Computed values

P2 adsorbed on the Rh (111) facet; rev-vdW-DF2 (remark: a pose with a barely broken bond is lower; some starts fell apart, so it may be short-lived); shortest P–Rh bond length between adsorbate and surface 2.21 Å; d(P–P) in the adsorbate 2.28 Å